Simulation summary

With transition-state theory on r²SCAN+rVV10, we obtain for (1,3-cyclohexadiene)(p-cymene)ruthenium adsorbed on a full inhibitor layer of bis(dimethylamino)dimethylsilane (bound by SiMe2(NMe2)2 → SiC4H12N* + C2H6N*; 1.1 per nm²) on clean (100)-oriented TiN surface (A = 1.78 nm² per cell) (remark: not checked against measurements; with estimated vibrations) an Arrhenius activation energy for molecular desorption (250 °C) of 0.73 eV, a log10(A_des / s⁻¹) for molecular desorption at 250 °C of 18.9, a log10 of the rate constant for non-dissociative desorption in s⁻¹ at 150 °C of 10.2, a log10 of the rate constant for non-dissociative desorption in s⁻¹ at 250 °C of 11.9 and a log10 of the rate constant for non-dissociative desorption in s⁻¹ at 350 °C of 13.0.
Calculations on bis(acetylacetonato)dicarbonylruthenium adsorbed on bare molybdenum(110) (A = 1.54 nm² per cell) with transition-state theory on rev-vdW-DF2//r²SCAN+rVV10 (remark: this method missed its lab check on desorption; the adsorbed molecule has a nearly broken bond) yield an Arrhenius activation energy for molecular desorption (250 °C) of 5.01 eV, a log10 of the rate constant for non-dissociative desorption in s⁻¹ at 150 °C of -38.2, a log10 of the rate constant for non-dissociative desorption in s⁻¹ at 250 °C of -26.8, a log10 of the rate constant for non-dissociative desorption in s⁻¹ at 350 °C of -19.1 and a log10 of the rate constant for non-dissociative desorption in s⁻¹ at 450 °C of -13.5.
With transition-state theory on r²SCAN+rVV10, we obtain for hydridodimethylaluminium adsorbed on a full inhibitor layer of butanethiol (bound by BuSH → C4H9S* + ½ H2; 6.1 per nm²), less one molecule per cell, on bare Cu(111) (1.48 nm² cell) (remark: not checked against measurements; with estimated vibrations) an Arrhenius activation energy for molecular desorption (250 °C) of 1.55 eV, a log10(A_des / s⁻¹) for molecular desorption at 250 °C of 16.3, a log10 of the rate constant for non-dissociative desorption in s⁻¹ at 150 °C of -2.1, a log10 of the rate constant for non-dissociative desorption in s⁻¹ at 250 °C of 1.4 and a log10 of the rate constant for non-dissociative desorption in s⁻¹ at 350 °C of 3.8.
With transition-state theory on r²SCAN+rVV10, we obtain for HfCl4 adsorbed on a full inhibitor layer of aniline (bound by aniline → aniline*; 3.3 per nm²), less one molecule per cell, on amorphous HfO2 with 6.7 F per nm² (1.19 nm² cell) (remark: not checked against measurements; it binds more strongly between the inhibitors; one patch of a glass that a learned potential made; the slab has a lower form; with estimated vibrations) an Arrhenius activation energy for molecular desorption (250 °C) of 1.31 eV, a log10(A_des / s⁻¹) for molecular desorption at 250 °C of 17.9, a log10 of the rate constant for non-dissociative desorption in s⁻¹ at 150 °C of 2.3, a log10 of the rate constant for non-dissociative desorption in s⁻¹ at 250 °C of 5.3 and a log10 of the rate constant for non-dissociative desorption in s⁻¹ at 350 °C of 7.3.
With transition-state theory on ωB97M-V//r²SCAN+rVV10, we obtain for MoO2Cl2 adsorbed on (2×1)-reconstructed Si(100) with each dimer capped by one NH₂ and one H (NH₂ groups all on the same side of the row) (A = 1.18 nm² per cell) (remark: not checked against measurements) an Arrhenius activation energy for molecular desorption (250 °C) of 1.16 eV, a log10 of the rate constant for non-dissociative desorption in s⁻¹ at 150 °C of 5.1, a log10 of the rate constant for non-dissociative desorption in s⁻¹ at 250 °C of 7.7, a log10 of the rate constant for non-dissociative desorption in s⁻¹ at 350 °C of 9.5 and a log10 of the rate constant for non-dissociative desorption in s⁻¹ at 450 °C of 10.8.
Calculations on tricarbonyl(2,3-dimethylbutadiene)ruthenium adsorbed on La₂O₃(0001) (hexagonal, hydroxylated, 10.0 OH/nm²) (A = 1.20 nm² per cell) with transition-state theory on rev-vdW-DF2//r²SCAN+rVV10 (remark: not checked against measurements; the slab has a lower form; the surface has many forms, and lower ones may exist) yield an Arrhenius activation energy for molecular desorption (250 °C) of 0.53 eV, a log10 of the rate constant for non-dissociative desorption in s⁻¹ at 150 °C of 11.6 and a log10 of the rate constant for non-dissociative desorption in s⁻¹ at 250 °C of 12.8.
With transition-state theory on optB88-vdW//r²SCAN+rVV10, we obtain for bis(ethylcyclopentadienyl)ruthenium adsorbed on a full inhibitor layer of bis(dimethylamino)dimethylsilane (bound by SiMe2(NMe2)2 → SiC6H17N2* + ½ H2; 0.7 per nm²) on bare cobalt(0001) (A = 1.47 nm² per cell) (remark: not checked against measurements; with estimated vibrations) an Arrhenius activation energy for molecular desorption (250 °C) of 1.07 eV, a log10 of the rate constant for non-dissociative desorption in s⁻¹ at 150 °C of 5.4, a log10 of the rate constant for non-dissociative desorption in s⁻¹ at 250 °C of 7.9 and a log10 of the rate constant for non-dissociative desorption in s⁻¹ at 350 °C of 9.5.
With transition-state theory on optB88-vdW//r²SCAN+rVV10, we obtain for H2 adsorbed on a full inhibitor layer of 2,2,6,6-tetramethyl-3,5-heptanedione (enol) (bound by Hthd → C11H19O2* + ½ H2; 1.3 per nm²) on bare tungsten(110) (A = 1.48 nm² per cell) (remark: r2SCAN+rVV10 missed its lab check on layers' densities and losses) an Arrhenius activation energy for molecular desorption (250 °C) of 0.04 eV, a log10 of the rate constant for non-dissociative desorption in s⁻¹ at 150 °C of 11.8, a log10 of the rate constant for non-dissociative desorption in s⁻¹ at 250 °C of 12.0, a log10 of the rate constant for non-dissociative desorption in s⁻¹ at 350 °C of 12.0 and a log10 of the rate constant for non-dissociative desorption in s⁻¹ at 450 °C of 12.0.
With transition-state theory on optB88-vdW//r²SCAN+rVV10, we obtain for triisobutylaluminium adsorbed on a full inhibitor layer of (dimethylamino)trimethylsilane (bound by SiMe3(NMe2) + H* → SiC3H9* + C2H7N; 2.8 per nm²), less one molecule per cell, on amorphous SiO2 with 4.1 OH per nm² (1.45 nm² cell) (remark: not checked against measurements; one patch of a glass that a learned potential made; the slab has a lower form; with estimated vibrations) an Arrhenius activation energy for molecular desorption (250 °C) of 1.30 eV, a log10 of the rate constant for non-dissociative desorption in s⁻¹ at 150 °C of 5.4, a log10 of the rate constant for non-dissociative desorption in s⁻¹ at 250 °C of 8.3 and a log10 of the rate constant for non-dissociative desorption in s⁻¹ at 350 °C of 10.3.
Calculations on bis(ethylcyclopentadienyl)ruthenium adsorbed on a full inhibitor layer of butyl(dimethylamino)dimethylsilane (bound by SiMe2(nBu)(NMe2) → SiC8H20N* + ½ H2; 1.9 per nm²) on bare ruthenium(0001) (A = 1.57 nm² per cell) with transition-state theory on r²SCAN+rVV10 (remark: not checked against measurements; with estimated vibrations) yield an Arrhenius activation energy for molecular desorption (250 °C) of 0.68 eV, a log10(A_des / s⁻¹) for molecular desorption at 250 °C of 18.2, a log10 of the rate constant for non-dissociative desorption in s⁻¹ at 150 °C of 10.1, a log10 of the rate constant for non-dissociative desorption in s⁻¹ at 250 °C of 11.7 and a log10 of the rate constant for non-dissociative desorption in s⁻¹ at 350 °C of 12.7.
Calculations on MoO2Cl2 adsorbed on pristine NiSi(010) in the Pnma setting, where b is the smallest lattice parameter (A = 1.13 nm² per cell) with transition-state theory on r²SCAN+rVV10 (remark: not checked against measurements; a structure isn't fully relaxed; includes a rearrangement of the surface; the adsorbed molecule has a nearly broken bond; the slab has a lower form) yield an Arrhenius activation energy for molecular desorption (250 °C) of 3.88 eV, a log10(A_des / s⁻¹) for molecular desorption at 250 °C of 17.8, a log10 of the rate constant for non-dissociative desorption in s⁻¹ at 150 °C of -28.5, a log10 of the rate constant for non-dissociative desorption in s⁻¹ at 250 °C of -19.6, a log10 of the rate constant for non-dissociative desorption in s⁻¹ at 350 °C of -13.6 and a log10 of the rate constant for non-dissociative desorption in s⁻¹ at 450 °C of -9.3.
Calculations on HfCl4 adsorbed on a full inhibitor layer of pyridine (bound by pyridine → C5H4N* + ½ H2; 4.2 per nm²) on bare platinum(111) (A = 1.67 nm² per cell) with transition-state theory on r²SCAN+rVV10 (remark: not checked against measurements; with estimated vibrations) yield an Arrhenius activation energy for molecular desorption (250 °C) of 0.54 eV, a log10(A_des / s⁻¹) for molecular desorption at 250 °C of 17.2, a log10 of the rate constant for non-dissociative desorption in s⁻¹ at 150 °C of 10.8, a log10 of the rate constant for non-dissociative desorption in s⁻¹ at 250 °C of 12.0 and a log10 of the rate constant for non-dissociative desorption in s⁻¹ at 350 °C of 12.8.